When Al4N2AsSb (Pmm2) is calculated with r2SCAN meta-GGA (remark: doubtful: the k-mesh, or the interpolation on it, may be too coarse), the length of lattice vector a is 3.337 Å, the volumetric mass density is 4.196 g/cm^3, the average nearest-neighbor distance ⟨d_NN⟩ is 2.088 Å, the shortest Sb nearest-neighbour distance is 2.601 Å and the largest Sb–ligand distance in the first coordination shell is 2.734 Å. When rhombohedral InMgSb (No. 160) (-2.4% biaxial strain in the (0001) plane) is calculated with r2SCAN meta-GGA, the length of lattice vector a is 4.340 Å, the lattice parameter c is 29.84 Å, the volumetric mass density is 5.340 g/cm^3, the average nearest-neighbor distance ⟨d_NN⟩ is 2.941 Å, the shortest Sb nearest-neighbour distance is 2.916 Å and the largest Sb–ligand distance in the first coordination shell is 3.297 Å. We ran r2SCAN meta-GGA on hexagonal ScV2 (No. 191) (+2% biaxial strain in the (0001) plane) and found that its length of lattice vector a is 4.612 Å, its lattice parameter c is 2.737 Å, its volumetric mass density is 4.837 g/cm^3, its average nearest-neighbor distance ⟨d_NN⟩ is 2.687 Å, its shortest V nearest-neighbour distance is 2.663 Å and its largest V–ligand distance in the first coordination shell is 2.994 Å. When cubic TiMn4Al (No. 216) is calculated with r2SCAN meta-GGA, the length of lattice vector a is 6.616 Å, the volumetric mass density is 6.756 g/cm^3, the average nearest-neighbor distance ⟨d_NN⟩ is 2.467 Å, the shortest Mn nearest-neighbour distance is 2.330 Å and the largest Mn–ligand distance in the first coordination shell is 2.349 Å. When LaFe12 (I4/mmm) is calculated with r2SCAN meta-GGA, the length of lattice vector a is 8.651 Å, the lattice parameter c is 4.755 Å, the volumetric mass density is 7.550 g/cm^3 and the average nearest-neighbor distance ⟨d_NN⟩ is 2.477 Å. When triclinic NaAgI6 (No. 2) (-0.75% biaxial strain in the (001) plane) is calculated with HSE06 hybrid DFT, the length of lattice vector a is 4.702 Å, the cell parameter along the b axis is 7.624 Å, the lattice parameter c is 10.51 Å, the volumetric mass density is 3.999 g/cm^3, the average nearest-neighbor distance ⟨d_NN⟩ is 2.759 Å and the shortest I nearest-neighbour distance is 2.689 Å. We ran DFT (PBEsol) on trigonal Ga2Al4AsBi5 (No. 156) (+2% biaxial strain in the (11-20) plane) and found that its length of lattice vector a is 4.463 Å, its lattice parameter c is 21.98 Å, its volumetric mass density is 6.096 g/cm^3, its average nearest-neighbor distance ⟨d_NN⟩ is 2.685 Å, its shortest As nearest-neighbour distance is 2.498 Å and its largest As–ligand distance in the first coordination shell is 2.675 Å. When tetragonal Mn7Pd9 (No. 139) is calculated with r2SCAN meta-GGA (remark: not the ground state), the length of lattice vector a is 8.364 Å, the lattice parameter c is 6.880 Å, the volumetric mass density is 9.261 g/cm^3, the average nearest-neighbor distance ⟨d_NN⟩ is 2.655 Å, the shortest Pd nearest-neighbour distance is 2.627 Å and the largest Pd–ligand distance in the first coordination shell is 3.214 Å. We ran r2SCAN meta-GGA on ScHfSb (P4/nmm) and found that its length of lattice vector a is 4.203 Å, its lattice parameter c is 7.763 Å, its volumetric mass density is 8.358 g/cm^3 and its average nearest-neighbor distance ⟨d_NN⟩ is 2.957 Å. Experiment gives Cr2N (hexagonal, P-31m) at ambient pressure a = 4.76, c = 4.438 Å and a density of 6.51 g/cm³ (theoretical density). We ran r2SCAN meta-GGA on β-Cr2N (P-31m) (at 12 GPa) and found that its length of lattice vector a is 4.706 Å, its lattice parameter c is 4.335 Å, its volumetric mass density is 7.071 g/cm^3, its average nearest-neighbor distance ⟨d_NN⟩ is 1.893 Å, its shortest N nearest-neighbour distance is 1.886 Å and its largest N–ligand distance in the first coordination shell is 1.916 Å. We ran r2SCAN meta-GGA on orthorhombic CsNaMgPb (No. 40) (+1.5% uniaxial strain along [001]) and found that its length of lattice vector a is 6.693 Å, its cell parameter along the b axis is 9.046 Å, its lattice parameter c is 11.15 Å, its volumetric mass density is 3.812 g/cm^3, its average nearest-neighbor distance ⟨d_NN⟩ is 3.259 Å and its shortest Pb nearest-neighbour distance is 2.832 Å. When Pb3TaTi2O9 (P-3m1) is calculated with r2SCAN meta-GGA, the length of lattice vector a is 5.631 Å, the lattice parameter c is 6.916 Å, the volumetric mass density is 9.113 g/cm^3 and the average nearest-neighbor distance ⟨d_NN⟩ is 2.140 Å.